DFT results

| Crystal | Case | Theory | Remark | Ti solute magnetic moment [Bohr magnetons] |
|---|---|---|---|---|
| titanium replacing nickel at a Σ5 (310)[001] symmetrical tilt boundary in CsCl-structured NiAl | 1.29 solute atoms per nm² | DFT (r2SCAN) | the functionals differ on the solute's moment | 0.55 |